Calculated properties

MS-B86bl run on GaAg₃Au₃ (space group P6₃/m, No. 176) (remark: doubtful: it includes the strain energy of another functional's geometry) finished: energy of formation = -0.07 eV per atom
r²SCAN+SOC run on In₂Au₃Pt (space group C2/m, No. 12) (remark: doubtful: it includes the strain energy of another functional's geometry) finished: energy of formation = -0.23 eV per atom